DFT results

r2SCAN predicts that Mg on Si's site next to Si on C's site in 4H-SiC (space group P63mc) (in its lowest form at each charge) (remark: not checked against measurements) has a lowest eigenvalue of the elastic dipole tensor in charge state 0 (positive for lattice expansion) of 5.0 eV, a P_2 (q = 0), elastic dipole tensor eigenvalue with P_1 ≤ P_2 ≤ P_3 (positive for expansion) of 36.6 eV and a largest eigenvalue of the defect force-dipole tensor at charge 0 (positive when the defect expands the lattice) of 36.6 eV.
HSE06-D3(BJ)//r²SCAN+rVV10 predicts that the etch step HF(g) → F (on 1 In) + H (on 1 As) (HF splitting its H-F bond, starting over In and As) on bare InAs(110) (1.57 nm² cell) (remark: not checked against measurements) has an activation barrier relative to the adsorbed reactants of 0.56 eV, a barrier height relative to the separated reactants of 0.06 eV and an E_a,rev of 0.35 eV.
r²SCAN+rVV10 gives a gain peak (mostly the antisymmetric deformation of CH3 bonded to Si; the higher in wavenumber of 2 such) in the infrared difference spectrum (after less before, reacting groups only, field normal to the surface, 20 cm-1 line width) of the step SiMe3(NMe2) → SiMe3* + NMe2* on bare hexagonal La2O3(0001) (1.2 nm² cell) (remark: not checked against measurements; the product may have lower forms) an IR band strength gained per cell, quoted for a single line with the same peak height of 10 km/mol.
HISS predicts that missing O atom near the interface of amorphous La2O3 with amorphous SiO2 (a-La2O3 side, 4.9 Å from interface 1, site with 4 La nearest neighbors) (remark: one site in one model; the glass itself may hold the carrier; includes a wider rearrangement of the stack; the carrier is trapped on other atoms nearby; not converged with the cell's size; the same calculation in HSE06 missed its lab check) has an ε(0/-1) − E_VBM, a-La2O3 of 4.83 eV and an ε(-1/-2) − E_VBM, a-La2O3 of 5.06 eV.
r2SCAN gives an O atom (bonded to 3 In; 1.78 Å from the defect) at interstitial H (charge +1; as a hydroxyl; nearest metals In at 2.4 Å, In at 2.7 Å, In at 2.8 Å, In at 2.9 Å and In at 3.7 Å) in amorphous In2O3 (remark: not checked against measurements; a learned potential made the glass; without the cell's charged background, about 0.2 eV higher per unit of positive charge; with the core hole its sign may differ) an O 1s XPS binding energy shift (initial-state approximation) referenced to the mean of all O sites in the defect-free film of -0.08 eV and a change in the atom's initial-state O 1s binding energy on introducing the defect of 0.22 eV.
HSE06 predicts that a near-interface Si_C defect in SiO2/4H-SiC(11-20) (0.5 Å into the 4H-SiC from interface 1, at a site bonded to 4 Si, Fermi level at the VBM of 4H-SiC, against Si and graphite) (remark: one site in one model; includes a wider rearrangement of the stack; involves a charge that breaks a bond of the interface's own; not checked against measurements) has a formation energy of the +1 charge state of 2.89 eV, a formation energy of the -1 charge state of 6.74 eV and a formation energy of the -2 charge state of 9.57 eV.
LAK on r²SCAN geometries predicts that an O atom (of a hydroxyl; neighbours Ga at 1.93 Å (which has 5 O), Zn at 2.08 Å (5 O), Zn at 2.16 Å (5 O); H at 0.973 Å; 0.97 Å from the defect) at interstitial H (charge +1; as a hydroxyl; nearest metals Zn at 2.4 Å, Ga at 2.4 Å, Ga at 2.5 Å, Zn at 2.6 Å and Ga at 2.7 Å) in amorphous GaZnO_x (Ga/Zn = 2/1) (remark: such values missed their lab check; a learned potential made the glass) has a ¹⁷O quadrupole coupling C_Q (eQV_zz/h) of -5.54 MHz and an asymmetry η_Q of the quadrupole coupling tensor of 0.76.
DD-r²SCAN gives Ir on Ge's site in rutile GeO2 (space group P42/mnm) (in its lowest form at each charge) (remark: the supercell may bias an open shell's anisotropy; not checked against measurements) a slope of the defect formation energy versus biaxial strain in the (001) plane (tensile positive) for charge state 0 of -40 meV/% and a ∂E_form/∂ε for [100] uniaxial loading with free lateral relaxation, tensile strain positive, charge 0 of -10 meV/%.
ωB97M-V/SMD//B3LYP-D4 gives the first-order saddle point for water cleavage of the Al-N bond of Al(NH2)2(NH3)-NHAl(NH2)2(NH3) (a cluster model of AlN) in the aqueous phase (3 further explicit waters, in pure water, hydrolysis; at this point: Al-N breaks) a bond order (Wiberg) of the Al–N linkage to the departing fragment of 0.13, a charge of the central Al in Knizia's intrinsic atomic orbital scheme of 1.38 e and a partial charge on the leaving nitrogen from intrinsic atomic orbital analysis of -1.05 e.
RPBE on r²SCAN geometries predicts that interstitial Nb in TaB2 (space group P6/mmm) (remark: not checked against measurements; it pushes an atom of Ta off its site) has a dissolution energy of Nb, referenced to bulk Nb of 10.49 eV.
PBEsol ΔSCF on r²SCAN+rVV10 geometries gives an S atom (in F2S; bonded to 2 F, and to 2 N of the surface) of reacted SF6 (split into F2S (on N) and 4 × F (on Si)) on beta-Si3N4 (0001) (clean surface) (surface concentration Γ = 0.67 nm⁻²) (remark: not checked against measurements; the surface is metastable, as it has a lower form; other products may be lower) a S 2p3/2 BE shift from S with 6 bonded F neighbors in SF6 vapor of -5.07 eV.
HSE06 predicts that an O vacancy holding one H (charge 0; as H on metal; the missing O was bonded to 3 In; nearest metals In at 2.1 Å, In at 2.2 Å, In at 2.8 Å, In at 3.5 Å and Zn at 3.6 Å) in amorphous InZnO_x (In/Zn = 1/5) (remark: not checked against measurements; a learned potential made the glass; it may ionize in a larger cell) has an energy above the average of the two neighbouring charge states (positive values indicate a form that is never stable) of 0.41 eV.
RPBE predicts that Y diffusion along the Σ5 (210)[001] symmetric tilt grain boundary in fcc Rh (remark: the same calculation in r2SCAN missed its lab check; may depend on the cell's width) has an activation energy for diffusion along [1-20] (including any defect formation energy) of 3.39 eV, a change in diffusion activation energy from bulk to boundary (direction of lowest activation energy) of -0.40 eV and a Q_gb,min − Q_bulk + E_seg of -2.28 eV.
B3LYP-D4/C-PCM gives the fourth transition state in the aqueous cleavage of the Si-Si bond of SiH2(SiH3)-SiH3 (a cluster model of silicon) by F⁻ (6 further explicit waters, etchant at 1 mol/L, associative path; at this point: 2 H transfers) a Si(central)–Si(leaving) bond length of 4.011 Å and a magnitude of the imaginary frequency ν‡ of 1280 cm-1.
RPBE ΔSCF on r²SCAN+rVV10 geometries gives a Cl atom (in Cl3OW; bonded to W, and to 3 Mo of the surface) of reacted WOCl4 (split into Cl3OW (on Mo) and Cl (on Mo)) on bare (110)-oriented molybdenum surface (surface concentration Γ = 0.89 nm⁻²) (remark: not checked against measurements; other products may be lower) a ΔBE(Cl 2p3/2) vs. Cl bonded to W in WOCl4(g) (adsorbate-free surface work function Φ added) of -1.81 eV.
r2SCAN predicts that F on O's site next to Sr on Zr's site in monoclinic ZrO2 (space group P21/c) (charge -1, on the O site with 3 Zr at 2.05 to 2.16 Å, atom: Sr with 6 O at 2.28 to 2.45 Å and 1 F at 2.31 Å, part of the defect) has a ground-state Bader charge of Sr of 1.59 e.
LAK + Landauer transport gives Cu at the Σ3(111)[1-10] symmetric tilt CTB of fcc Al (substituted for Al, areal solute concentration 1.21 atoms/nm²) (remark: the same calculation in r2SCAN missed its lab check on pure metals' clean boundaries; the solute hardly binds there; the solute's site lies off the boundary plane; the functionals differ widely on the added resistance; may not be converged) a change in specific resistance relative to the clean grain boundary of -0.014 fΩ m², an areal resistance of 0.121 fΩ m², a R̄ of 14.2 % and an area-normalized Landauer conductance of 1.176 ×10¹⁵ S/m².
HSE06 predicts that the Mg–Ta complex (Mg_Hf–Ta_Hf) in o-hafnium dioxide (space group Pca21) (charge 0, spin 1/2, about C1 symmetry, nucleus: O with 3 Hf at 2.01 to 2.22 Å, 2.58 Å from the atom with the most spin) (remark: this charge is never the stable one; the electron may be partly the host's own) has a p-projected spin magnetization within the atom's PAW sphere of 0.061 electrons.
LAK on r²SCAN geometries predicts that a Zn atom (bonded to 4 O; 3.24 Å from the defect) at an O vacancy with one H 3.9 Å away (charge -1; as H on metal; the missing O was bonded to 3 Ga; the metals nearest to the vacant site are Ga at 1.3 Å, Ga at 1.5 Å, Zn at 1.8 Å, Zn at 3.2 Å and Zn at 3.3 Å) in amorphous GaZnO_x (Ga/Zn = 1/1) (remark: such values missed their lab check; a learned potential made the glass; metals trap two of the electrons) has a C_Q (e²qQ/h) of ⁶⁷Zn of 24.1 MHz.
LAK on r²SCAN geometries gives an In atom (neighbours O at 2.11, 2.18, 2.28, 2.31, 2.35, 2.43 and 2.58 Å; nearest metal In at 3.03 Å; 4.6 Å from the defect) at an O vacancy (charge +1; the missing O was bonded to 2 In and 1 Ga; nearest metals In at 1.8 Å, In at 2.2 Å, Ga at 2.8 Å, In at 3.2 Å and In at 3.5 Å) in a-InGaZnO (In:Ga:Zn = 10:1:1) (remark: a learned potential made the glass; it may ionize in a larger cell; this form is never the stable one in HSE06) a local s spin magnetization inside the PAW sphere of 0.002 electrons, a p-projected spin density integrated over the atomic PAW sphere of 0.000 electrons and a l = 2 spin population in the atom's PAW augmentation sphere of 0.000 electrons.
r²SCAN+rVV10//rev-vdW-DF2 predicts that Al(CH3CH(CH2)CH3)I2 adsorbed on Al/Cu-terminated θ-CuAl2(101) (remark: the same calculation in rev-vdW-DF2 missed its lab check on binding energies; some starts fell apart, so it may be short-lived) has a Gibbs adsorption energy within the harmonic approximation at 200 °C and 10 Pa of -0.77 eV, a Gibbs adsorption energy within the harmonic approximation at 300 °C and 10 Pa of -0.49 eV and a Gibbs adsorption energy within the harmonic approximation at 400 °C and 10 Pa of -0.21 eV.
transition-state theory on RPBE//r²SCAN+rVV10 predicts that the reaction O-H* + O-NbCl4* → (O)2NbCl3* + HCl (later ligand exchange; following O-H* + NbCl5 → O-NbCl4* + HCl; the grafted Nb is bonded to one O and one OH of the surface) on non-crystalline SiO2 with 4.1 surface OH per nm² (1.45 nm² supercell) (remark: r2SCAN+rVV10 missed its lab check on barriers; a higher saddle may lie on the way; one patch of a glass that a learned potential made) has a common logarithm of the reaction rate constant over the barrier (s⁻¹) at T = 100 °C of 7.1, a common logarithm of the reaction rate constant over the barrier (s⁻¹) at T = 200 °C of 8.2, a common logarithm of the reaction rate constant over the barrier (s⁻¹) at T = 300 °C of 8.9 and a common logarithm of the reaction rate constant over the barrier (s⁻¹) at T = 400 °C of 9.4.
r2SCAN gives 4H-SiC (P63mc) doped with beryllium to 1.3×10²¹ cm⁻³ (2.78% of the carbon sites) (periodic array of neutral dopants, site beside 4 Si (quasi-cubic), at the undoped r2SCAN lattice, site symmetry 3m) (remark: not checked against measurements; another form is close in energy, and other methods may prefer it) an average linear lattice expansion if the cell were free to relax of 0.419 %, a stress-free strain along c of 0.681 %, an in-plane lattice strain (⊥ c) on relaxing the cell of 0.288 %, a ratio of linear lattice strain to dopant concentration, ε/N of 3.12 Å^3 and a calculated band gap change due to dopant-induced lattice strain alone of -0.019 eV.
TASK on r²SCAN geometries predicts that cubic ZnS (F-43m) with In at 1.56% of the Zn positions and a dopant density of 4.0 × 10²⁰ /cm³ (non-SOC calculation, ordered array of neutral impurities, host at its undoped r2SCAN lattice constants) (remark: not checked against measurements; one dopant per cell can't show mixed charge states) has a number of delocalized host-band carriers per dopant atom of 0.00.
r2SCAN predicts that N substituting for O in hafnium(IV) silicate (space group I41/amd) (total spin moment of 2 μB in the +3 charge state and 1 μB in the +2 charge state, with a metastable structure in the +2 charge state) (remark: one charge is never the lowest (negative U); the same atoms are lower as another defect; the spin is unsure; this method missed its lab check) has an E(+3/+2) - E_VBM of 0.80 eV and an E_CBM - E(+3/+2) of 5.20 eV.
PBEsol on r²SCAN geometries predicts that Sn substituting for Mo in Mo3Al (space group Pm-3n) (rich limits from the elemental reference phases or the onset of spontaneous vacancy formation, neglecting secondary compound phases) (remark: not checked against measurements) has a dissolution energy of Sn from bulk Sn (Mo-rich) of 2.18 eV and a dissolution energy of Sn from bulk Sn (Al-rich) of 1.86 eV.
HISS gives Cu substituting for Si in sinoite (disilicon dinitride oxide) (spin-polarized, total moment 4 μB at charge state +1 and 3 μB at charge state 0) (remark: such values missed their lab check) an emission linewidth at 0 K for electron capture by the +1 charge state of 0.63 eV.
ωB97X-D3(BJ) gives the insertion SiCl(CH3)3(g) + SiF2(g) → CH3SiCl(CH3)SiF2CH3(g) an entropy of reaction at 298 K and 1 bar of -148.5 J/(mol K) and a zero-point energy correction to the reaction enthalpy of 6.6 kJ/mol.
r²SCAN+rVV10 predicts that a bilayer of H-MoSTe (Te-Mo-S from the bottom) on H-MoSTe (S-Mo-Te from the bottom) sliding from AbA BcB to AbA CaC stacking (sites lettered from the bottom, anions in capitals) (remark: not checked against measurements) has an energy barrier per unit area for interlayer sliding of 1.285 meV/Å², a max. interlayer shear stress of 335 MPa, a C11 (2D, monolayer) of 114.6 N/m and a C12 (2D, monolayer) of 24.9 N/m.
DD-PBE0 on HSE06 geometries predicts that the Mg–W complex (Mg_Hf–W_Hf) in ordered Hf0.5Zr0.5O2 (space group Pc) (polar orthorhombic phase, Hf and Zr in alternate (001) planes, charge -2, spin 1, about C1 symmetry, nucleus: Mg with 6 O at 2.07 to 2.30 Å, part of the defect, 3.57 Å from the atom with the most spin) has a spin density integrated over the atom's Voronoi cell of 0.003 electrons.
HSE06 band edges on the r²SCAN+rVV10 line-up predicts that a w-Al0.67Sc0.33N(0001) capacitor (Pt(111) electrodes, shorted, V = 0) (8 cation planes, ordered alloy, rarer cation in zigzag chains, fcc Pt strained to fit, abrupt single-domain slab, top electrode terminated by an Al plane in place of its first Pt plane, P pointing away from the top interface) (remark: this method missed its lab check; an electrode reconstructed) has a conduction-band offset from the electrode Fermi level (P away from the interface) of 2.50 eV, a φ_Bn at the interface where P points from the film into the electrode of 2.53 eV, a Schottky barrier for holes Φ_Bp (P away from the contact) of 1.74 eV and a Φ_p (P pointing toward the interface) of 1.71 eV.
r²SCAN-D4/SMD//B3LYP-D4 with 12 explicit outer waters predicts that the complexation reaction [Fe(H2O)6]³⁺ + C8H4O4²⁻ = [Fe(C8H4O4)(H2O)4]⁺ + 2 H2O in water (ligand, in any protonation state: phthalate) (remark: the same calculation in ωB97M-V/SMD missed its lab check; the method's mean absolute error on like measurements is 2.9 log units) has a log K for binding at 25 °C of 8.6.